ωB97M-V/SMD//B3LYP-D4 gives SiF3-CF3 in an aqueous medium (prior to attack on the bond marked by the dash) a Wiberg bond index (WBI) for the Si-C bond to the departing group of 0.72, an IAO atomic charge at the Si centre of 2.01 e, an IAO charge on the leaving C of 0.57 e, an E(HOMO) of -12.898 eV and a lowest virtual orbital energy εL (possibly a diffuse state) of 0.745 eV. ωB97M-V/SMD//B3LYP-D4 predicts that the intermediate in the aqueous cleavage of the Si-C bond of SiF3-CH2OH (a cluster model of a low-k film, as made or after a plasma) by water (3 further explicit waters, in pure water, associative path; at this point: adduct) has a Wiberg bond index (WBI) for the Si-C bond to the departing group of 0.74, an IAO atomic charge at the Si centre of 1.90 e, an IAO charge on the leaving C of -0.49 e and a Wiberg bond order of the new Si–O bond of 0.67. ωB97M-V/SMD//B3LYP-D4 gives the intermediate in the aqueous oxidation of the Si-C bond of Si(OH)2F-CH3 (a cluster model of a low-k organosilicate) by HO2⁻ (3 further explicit waters, etchant at 1 mol/L, multistep oxidation; at this point: adduct) a Wiberg bond index (WBI) for the Si-C bond to the departing group of 0.75, an IAO atomic charge at the Si centre of 1.82 e and an IAO charge on the leaving C of -0.93 e.